Within r²SCAN, La21Mn8Sn7C12 (space group Fm-3m) (remark: With all its spins parallel, the crystal lies 13 meV per spin above this order in r2SCAN, which is far less than in the model. So its spins don't follow the model, and none of these values can be relied on) is found to have a Neel temperature of 232 K, a mean field temperature of 459 K, a Curie Weiss temperature of 205 K, a magnon bandwidth of 134 meV and a fastest magnon speed of 18 km/s.